With rev-vdW-DF2, we obtain for cyclo[C(CH3)CH2CH2CH2CH] adsorbed on Ir(111) a shortest bond from adsorbate C to surface Ir of 2.15 Å and a longest C-C bond length within the adsorbate of 1.55 Å.